Computed values

We ran r2SCAN on r2SCAN+rVV10 geometries on an O atom (in F4HO2W; bonded to H and O; donating an H bond to O) of the adsorbed product of the step O-WF5* + H2O2 → O-WF4(OOH)* + HF (earlier: WF6 binds at O-H and loses F as HF) on (101)-oriented α-cristobalite SiO₂ with a single-silanol surface concentration of 4.9 × 10¹⁴ cm⁻² (coverage 0.61 per nm²) (remark: the product may have lower forms) and found that its Bader charge on O in the ground state is -0.49 e.
We ran r2SCAN on r2SCAN+rVV10 geometries on a surface O atom (bonded to 2 H and Ti; donating 2 H bonds to O; 0.3 Å above the adsorbate-free surface's top heavy atom) beside reacted HF (split into F (on Ti) and H (on O)) on hydroxylated anatase TiO₂(001) surface (4.7 terminal OH/nm²) (coverage 0.78 per nm²) (remark: the real surface's full reconstruction is left out; other products may be lower) and found that its Bader charge on O in the ground state is -1.34 e and its Bader charge on core-ionised O, counting the hole's positive charge is -1.05 e.
When an O atom (bonded to C, and to In of the surface) of intact adsorbed HCOOH on clean InP(110) surface (coverage 0.68 per nm²) is calculated with r2SCAN on r2SCAN+rVV10 geometries, the Bader charge on O in the ground state is -1.24 e.
When Hf on La's site next to a vacancy of La in hexagonal La2O3 (P-3m1) (charge 0, on the O site with 4 La at 2.37 to 2.45 Å) is calculated with r²SCAN, the Bader atomic charge at a single O site (distance to defect centre: 4.1 Å) is -1.36 e, the Bader atomic charge at a single O site (distance to defect centre: 4.5 Å) is -1.33 e and the Bader atomic charge at a single O site (distance to defect centre: 5.2 Å) is -1.41 e.
When an O atom (bonded to Ru; accepting an H bond from O) of intact adsorbed RuO4 on hydroxyl-terminated monoclinic HfO₂ (1̄11) (terminal OH: 2.3 nm⁻², bridging OH: 2.3 nm⁻², H₂O: 2.3 nm⁻²) (coverage 0.76 per nm²) is calculated with r2SCAN on r2SCAN+rVV10 geometries (remark: a bond of the surface opens), the Bader charge on O in the ground state is -0.69 e.
We ran r2SCAN on r2SCAN+rVV10 geometries on an O atom (bonded to C, and to 4 Mg of the surface) of intact adsorbed Mo(CO)6 on clean MgO(100) surface (coverage 0.71 per nm²) (remark: a bond of the surface opens) and found that its Bader charge on O in the ground state is -1.42 e, its Bader charge on core-ionised O, counting the hole's positive charge is -0.84 e and its adsorbate Bader electron gain in the core-hole state (overstates charge transfer) is 0.20.
When a surface O atom (bonded to H and Zr, and to Ta of the adsorbate; 0.8 Å above the adsorbate-free surface's top heavy atom) beside intact adsorbed Ta(NMe2)5 on hydroxylated m-ZrO₂(1̄11) slab with 4.5 bridge-bonded OH per nm² of surface (coverage 0.75 per nm²) is calculated with r2SCAN on r2SCAN+rVV10 geometries (remark: at best metastable, as a reacted form is lower; a bond of the surface opens), the Bader charge on O in the ground state is -1.32 e and the Bader charge on core-ionised O, counting the hole's positive charge is -0.87 e.
We ran r²SCAN on F on O's site next to La on Zr's site in ZrSiO4 (I41/amd) (charge 0) and found that its O Bader charge averaged over 2 atoms located 3.4 Å from the center of the defect is -1.50 e and its O Bader charge averaged over 3 atoms located 3.5 Å from the center of the defect is -1.49 e.
We ran r²SCAN on La on Hf's site next to a vacancy of O in HfZrO4 (Pc) (polar orthorhombic phase, Hf and Zr in alternate (001) planes, charge -1, on the O site with 2 Hf at 2.04 to 2.13 Å and 1 Zr at 2.17 Å) (remark: the vacancy's electrons may be shared out unevenly) and found that its Bader atomic charge at a single O site (distance to defect centre: 2.4 Å) is -1.32 e, its O Bader charge averaged over 2 atoms located 2.6 Å from the center of the defect is -1.35 e, its Bader atomic charge at a single O site (distance to defect centre: 2.7 Å) is -1.31 e, its Bader atomic charge at a single Hf site (distance to defect centre: 2.8 Å) is 2.27 e, its Bader atomic charge at a single Zr site (distance to defect centre: 2.8 Å) is 2.09 e and its Bader atomic charge at a single O site (distance to defect centre: 2.8 Å) is -1.33 e.
We ran r²SCAN on a Li-for-Ga substitution paired with an O-for-N substitution in wurtzite gallium mononitride (#186) (charge -1, atom: O with 3 Ga at 1.94 to 1.95 Å and 1 Li at 2.12 Å, part of the defect) and found that its ground-state Bader charge of O is -1.33 e.
When a surface O atom (bonded to H and Zn, and to In of the adsorbate; 0.6 Å above the adsorbate-free surface's top heavy atom) beside the adsorbed product of the step O-In(NMe2)2* + H2O → O-In(NMe2)(OH)* + HNMe2 (earlier: In(NMe2)3 monomer binds at O-H and loses NMe2 as HNMe2) on hydroxylated wurtzite ZnO(0001), with 5.6 bridging OH per nm² (coverage 0.92 per nm²) is calculated with r2SCAN on r2SCAN+rVV10 geometries (remark: the slab has an unscreened polarization field; the product may have lower forms), the Bader charge on O in the ground state is -1.30 e and the Bader charge on core-ionised O, counting the hole's positive charge is -0.81 e.
We ran r2SCAN on r2SCAN+rVV10 geometries on an O atom (in C6H15O3Ti; bonded to H and Ti; accepting an H bond from O) of the adsorbed product of the step O-Ti(OiPr)3* + H2O → O-Ti(OH)(OiPr)2* + iPrOH (earlier: Ti(OiPr)4 binds at O-H and loses OiPr as iPrOH) on amorphous InGaZnO₄ with a surface OH density of 6.9 nm⁻² (coverage 0.86 per nm²) (remark: one small patch, and a learned potential made the glass; the surface is metastable, as it has a lower form; the product may have lower forms) and found that its Bader charge on O in the ground state is -1.25 e, its Bader charge on core-ionised O, counting the hole's positive charge is -0.98 e and its adsorbate Bader electron gain in the core-hole state (overstates charge transfer) is 0.21.
When an O atom (bonded to 2 Si at 1.62 Å and 1 La at 2.91 Å; bonded to the added La; 3.8 Å into the amorphous SiO2 from the electrode's outer plane) at La on Mo's site (1.6 Å into the amorphous SiO2 from the electrode's outer plane) in a stack of amorphous SiO₂ film with Mo(110) top and bottom electrodes and 1.8 × 10¹⁴ cm⁻² of extra oxygen is calculated with r²SCAN (remark: one small model of the interface; the stack has a lower, rebuilt form; includes a wider rearrangement of the stack; atoms move off their sites), the Bader charge on O in the ground state is -1.69 e and the electron gain on the core-hole atom in bands within about 1 eV of the Fermi level is 0.00.
When a La-for-Al substitution paired with a Zr-for-Al substitution in alpha-aluminum(III) oxide (charge +1, atom: O with 2 Al at 1.86 to 1.87 Å, 1 Zr at 2.09 Å and 1 La at 2.54 Å, 2.1 Å from the defect) is calculated with r²SCAN, the ground-state Bader charge of O is -1.53 e and the defect-induced change in the Bader charge on oxygen is 0.14 e.
We ran r2SCAN on r2SCAN+rVV10 geometries on a surface O atom (bonded to 4 Ga; 1.6 Å below the adsorbate-free surface's top heavy atom) beside reacted H2S (split into SH (on Ga) and H (on O)) on pristine β-Ga₂O₃(010) (coverage 0.73 per nm²) (remark: the surface is metastable, as it has a lower form; other products may be lower) and found that its Bader charge on O in the ground state is -1.30 e and its Bader charge on core-ionised O, counting the hole's positive charge is -0.82 e.
We ran r²SCAN on F on O's site next to a vacancy of Ge in alpha-quartz GeO2 (P3121) (charge -1, atom: O with 1 O at 1.48 Å and 1 Ge at 1.82 Å, part of the defect) and found that its ground-state Bader charge of O is -0.58 e and its defect-induced change in the Bader charge on oxygen is 0.68 e.